HSE run on Ba2Ag5YSe5S in Cm finished: CBM effective mass = 0.51 m₀